Calculated properties

formula	space group	case	theory	remark	E_f [eV]
tetragonal Be1 Cl4 Cu2	I-42m	neutral missing Be atom (v_Be), 35-atom cell, from the pure elements	r2SCAN+D3(BJ)-ATM	-	3.01
monoclinic Al3 As2 Ga5 Sb6	Pm	neutral missing Al atom (v_Al) (next to 4 Sb), 32-atom cell, from the pure elements	SOGGA	doubtful	1.60